Within PBEsol ΔSCF on r2SCAN+rVV10 geometries, an N atom (in C5H15N2Si; bonded to 2 C and Si) of the adsorbed product of the step O-H* + SiMe2(NMe2)2 → O-SiMe(NMe2)2* + CH4 on α-cristobalite SiO<sub>2</sub>(101) slab with single (Q3) silanols at a coverage of 4.9 nm⁻² (coverage 0.61 per nm²) (remark: its lab check passed, but had no case like this; the product may have lower forms) is found to have a core-level N 1s binding energy (from the vacuum level of the adsorbate-free surface, calibrated to one measured line) of 404.11 eV.

Within RPBE ΔSCF on r2SCAN+rVV10 geometries, an N atom (bonded to H and 2 B; one of 3 alike) of gaseous borazine (isolated molecule) is found to have a core-level N 1s binding energy (from the vacuum level, calibrated to one measured line) of 404.47 eV and a core-level N 1s binding-energy shift (relative to N bonded to 3 H in gaseous NH3) of -1.05 eV.

An N atom (in C6H18N3Zr; bonded to 2 C and Zr, and to Zr of the surface; N-C 1.46 to 1.47 Å, N-Zr 2.22 Å, N-surface Zr 2.37 Å) of reacted Zr(NMe2)4 (split into C6H18N3Zr (on O and Zr) and C2H6N (on Zr)) on bare monoclinic ZrO2(-111) (coverage 0.75 per nm²) was studied in PBEsol ΔSCF on r2SCAN+rVV10 geometries (remark: its lab check passed, but had no case like this; other products may be lower), where its core-level N 1s binding energy (from the vacuum level of the adsorbate-free surface, calibrated to one measured line) equals 403.02 eV.

Within PBEsol ΔSCF on r2SCAN+rVV10 geometries, an N atom (bonded to 3 C, and to Mo of the surface) of intact adsorbed NMe3 on pristine Mo(110) (coverage 0.89 per nm²) (remark: its lab check passed, but had no case like this) is found to have a core-level N 1s binding energy (from the Fermi level, calibrated to one measured line) of 400.46 eV.

Within r2SCAN ΔSCF on r2SCAN+rVV10 geometries, a surface N atom (bonded to 2 Si, and to Hf of the adsorbate; 1.5 Å below the adsorbate-free surface's top heavy atom) beside the adsorbed product of the step N-H* + N-HfCl3* → (N)2HfCl2* + HCl (earlier: HfCl4 binds at N-H and loses Cl as HCl) on β-Si<sub>3</sub>N<sub>4</sub>(0001) slab terminated by 6.0 NH<sub>2</sub> and 6.0 NH per square nanometer of surface (coverage 0.67 per nm²) (remark: its lab check passed, but had no case like this; the product may have lower forms) is found to have a core-level N 1s binding energy (from the vacuum level of the adsorbate-free surface, calibrated to one measured line) of 399.84 eV, a core-level N 1s binding-energy shift (relative to the substrate's own line) of -0.58 eV, an initial-state part of the N 1s shift (relative to the substrate's own line) of -0.50 eV and a final-state (screening) part of the N 1s shift (relative to the substrate's own line) of -0.08 eV.

Within r2SCAN ΔSCF on r2SCAN+rVV10 geometries, a surface N atom (bonded to 5 Ti, and to Hf of the adsorbate; 0.2 Å above the adsorbate-free surface's top heavy atom) beside the adsorbed product of the step Hf(NEtMe)4 → Hf(NEtMe)3* + NEtMe* on clean (100) surface of TiN (coverage 0.86 per nm²) (remark: its lab check passed, but had no case like this; the product may have lower forms; the hole is probably overscreened in this small cell) is found to have a core-level N 1s binding energy (from the Fermi level, calibrated to one measured line) of 397.49 eV, a core-level N 1s binding-energy shift (relative to the substrate's own line) of 0.27 eV and a final-state (screening) part of the N 1s shift (relative to the substrate's own line) of 0.06 eV.

An N atom (in C2H6N; bonded to 2 C, and to Ir of the surface) of reacted Sn(NMe2)4 (split into C6H18N3Sn (on Ir) and C2H6N (on Ir)) on pristine Ir(111) (coverage 0.98 per nm²) was studied in r2SCAN ΔSCF on r2SCAN+rVV10 geometries (remark: its lab check passed, but had no case like this; other products may be lower), where its core-level N 1s binding energy (from the Fermi level, calibrated to one measured line) equals 397.43 eV.

Within r2SCAN ΔSCF on r2SCAN+rVV10 geometries, a surface N atom (bonded to 3 Al, and to C of the adsorbate; 0.3 Å below the adsorbate-free surface's top heavy atom) beside intact adsorbed CO2 on clean (10-10) surface of AlN (coverage 1.08 per nm²) (remark: its lab check passed, but had no case like this) is found to have a core-level N 1s binding energy (from the vacuum level of the adsorbate-free surface, calibrated to one measured line) of 402.60 eV, a core-level N 1s binding-energy shift (relative to the substrate's own line) of 1.49 eV, an initial-state part of the N 1s shift (relative to the substrate's own line) of 0.75 eV and a final-state (screening) part of the N 1s shift (relative to the substrate's own line) of 0.74 eV.

An N atom (in C3H8N; bonded to 2 C, and to Si of the surface) of the adsorbed product of the step Si-H* + Hf(NEtMe)4 → Si-NEtMe* + HfH(NEtMe)3 on Si(100)-(2×1):H with H–Si–Si–H dimers (coverage 0.85 per nm²) was studied in HSE06 ΔSCF on r2SCAN+rVV10 geometries (remark: the product may have lower forms), where its core-level N 1s binding energy (from the vacuum level of the adsorbate-free surface, calibrated to one measured line) equals 402.68 eV.

An N atom (bonded to 3 H, and to Hf of the surface; donating an H bond to O) of intact adsorbed NH3 on pristine monoclinic HfO<sub>2</sub>(-111) (coverage 0.76 per nm²) was studied in r2SCAN ΔSCF on r2SCAN+rVV10 geometries (remark: its lab check passed, but had no case like this), where its core-level N 1s binding energy (from the vacuum level of the adsorbate-free surface, calibrated to one measured line) equals 405.69 eV.

An N atom (in C2H6NSi; bonded to 2 C and Si) of reacted SiH3(NMe2) (split into C2H7NSi (on Ru) and 2 × H (on Ru)) on Ru(0001) with one hcp-bound O atom per four top-layer Ru atoms (2×2 periodicity) (coverage 0.99 per nm²) was studied in PBEsol ΔSCF on r2SCAN+rVV10 geometries (remark: its lab check passed, but had no case like this; other products may be lower), where its core-level N 1s binding energy (from the Fermi level, calibrated to one measured line) equals 398.75 eV.

Within PBEsol ΔSCF on HSE06 geometries, an added N atom (bonded to 1 H at 1.02 Å, 2 In at 2.07 to 2.10 Å and 1 Hf at 2.25 Å; 0.7 Å into the amorphous In2O3 from the interface) at an O vacancy with added NH (charge 0; 1.0 Å into the amorphous In2O3 from the interface) in a stack of a-HfO<sub>2</sub> on a-In<sub>2</sub>O<sub>3</sub> (remark: atoms' shifts narrowly missed their lab check; one small model of the interface) is found to have a core-level N 1s binding energy (from the valence band maximum of amorphous In2O3, calibrated to one measured line) of 395.36 eV.

Within HSE06 ΔSCF on r2SCAN+rVV10 geometries, an N atom (bonded to H and 2 C, and to Al of the surface) of intact adsorbed HNMe2 on amorphous Al2O3 with 7.2 OH per nm² (coverage 0.90 per nm²) (remark: one small patch, and a learned potential made the glass; the surface is metastable, as it has a lower form) is found to have a core-level N 1s binding energy (from the vacuum level of the adsorbate-free surface, calibrated to one measured line) of 405.97 eV.

Within RPBE ΔSCF on r2SCAN+rVV10 geometries, an N atom (bonded to 2 C and Zr, and to Rh of the surface; one of 3 alike) of intact adsorbed Zr(NMe2)4 on pristine Rh(111) (coverage 1.01 per nm²) (remark: its lab check passed, but had no case like this) is found to have a core-level N 1s binding energy (from the Fermi level, calibrated to one measured line) of 398.50 eV.